With r²SCAN, we obtain for the neutral copper interstitial in Sc3GaAl4N8 (Cm) (relative to the pure elements, supercell of 32 atoms) an E_f of 5.2 eV.

With HSE06, we obtain for a neutral Mg-on-Sn antisite in Mg3Ir2RhSn3 (P-62m) (27-atom cell, from the pure elements) (remark: doubtful: it includes the strain energy of another functional's geometry) an E_f of 0.3 eV.

Calculations on a neutral silicon antisite on the titanium site in HfTiSi4 (Pmma) (relative to the pure elements, supercell of 48 atoms) with r²SCAN yield an E_f of 4.8 eV.

Calculations on a neutral Co vacancy in TaMoRh3Co3 (P-6m2) (24-atom cell, from the pure elements) with r²SCAN yield an E_f of 1.7 eV.

Calculations on a neutral nitrogen monovacancy (site 4 of 7) in In2Ga2Al3N7 (R3m) (relative to the pure elements, supercell of 42 atoms) with PET-OMat-S (machine-learned potential) yield an E_f of 0.9 eV.

With BLYP, we obtain for a neutral carbon monovacancy in TiCrC (R3m) (relative to the pure elements, supercell of 36 atoms) (remark: doubtful: it includes the strain energy of another functional's geometry) an E_f of 1.6 eV.

With HSE06, we obtain for a neutral tellurium antisite on the selenium site in a sheet of Pt3TeS4Se (relative to the pure elements, supercell of 36 atoms) an E_f of 0.3 eV.

With r2SCAN+SOC, we obtain for a neutral arsenic monovacancy (site 2 of 2) in La8As4PSe3 (R-3m) (relative to the pure elements, supercell of 32 atoms) (remark: doubtful: it includes the strain energy of another functional's geometry) an E_f of 4.6 eV.

With r²SCAN, we obtain for a neutral Ti interstitial in Ti3InN2 (P63/mmc) (48-atom cell, from the pure elements) (remark: doubtful) an E_f of 6.2 eV.

Calculations on a neutral tantalum monovacancy in KTaN2 (I-42d) (relative to the pure elements, supercell of 32 atoms) with r2SCAN+D3(BJ)-ATM yield an E_f of 14.2 eV.

Calculations on a neutral Ga-on-Ir antisite in Y2Ir3Ga (R-3m) (24-atom cell, from the pure elements) with HSE06 (remark: doubtful: it includes the strain energy of another functional's geometry) yield an E_f of 0.4 eV.

With r2SCAN+SOC, we obtain for a neutral sulfur antisite on the selenium site (next to 3 Hg and 1 Zn) in HgZn2SSe2 (P3m1) (relative to the pure elements, supercell of 24 atoms) an E_f of -0.2 eV.

With r²SCAN, we obtain for a neutral Pt vacancy in PtSeTe (P21/m) (24-atom cell, from the pure elements) (remark: doubtful: it includes the strain energy of another functional's geometry) an E_f of 2.0 eV.

Calculations on a neutral Ge vacancy in Rh2ZnGe (Fm-3m) (32-atom cell, from the pure elements) with MACE-MPA-0 (machine-learned potential) yield an E_f of 1.8 eV.

Calculations on a neutral yttrium antisite on the palladium site in YPdAs2 (C2/m) (relative to the pure elements, supercell of 32 atoms) with r²SCAN (remark: doubtful: the cells may differ in a second way, such as a distortion that only some of them made, so their differences needn't come from the stated change) yield an E_f of -1.2 eV.

Calculations on a neutral copper antisite on the aluminum site in Heusler ScCu2Al (relative to the pure elements, supercell of 32 atoms) with PET-OMat-S (machine-learned potential) yield an E_f of 1.1 eV.

With SevenNet-l3i5 (machine-learned potential), we obtain for a neutral oxygen monovacancy in AcScO3 (R-3c) (relative to the pure elements, supercell of 40 atoms) an E_f of 5.9 eV.

With MS-B86bl, we obtain for the neutral lithium interstitial in CaScCuSe3 (P2_1/m) (relative to the pure elements, supercell of 24 atoms) (remark: doubtful: it includes the strain energy of another functional's geometry) an E_f of -0.3 eV.

With HSE06, we obtain for a neutral tin monovacancy in LaAg4Sn (F-43m) (relative to the pure elements, supercell of 24 atoms) (remark: doubtful: it includes the strain energy of another functional's geometry) an E_f of 0.3 eV.

With PBEsol, we obtain for a neutral calcium self-interstitial in Ca3FeN3 (P6_3/m) (relative to the pure elements, supercell of 28 atoms) an E_f of 1.6 eV.

With PBEsol+D3(BJ), we obtain for a neutral phosphorus monovacancy (site 3 of 3) in In4NP3 (P3m1) (relative to the pure elements, supercell of 32 atoms) (remark: doubtful: it includes the strain energy of another functional's geometry) an E_f of 2.1 eV.

With HSE06, we obtain for a neutral iron monovacancy (site 2 of 3) in Li4NbFe3O12 (P2) (relative to the pure elements, supercell of 40 atoms) (remark: not the ground state; doubtful: it includes the strain energy of another functional's geometry) an E_f of 10.0 eV.

Calculations on a neutral selenium antisite on the tellurium site (site 2 of 3) in Zn6S2SeTe3 (Cm) (relative to the pure elements, supercell of 36 atoms) with MACE-MPA-0 (machine-learned potential) yield an E_f of -0.5 eV.

Calculations on a neutral Rh vacancy in Hf2Ti3Rh (R-3m) (24-atom cell, from the pure elements) with GAM (remark: doubtful: it includes the strain energy of another functional's geometry) yield an E_f of 3.1 eV.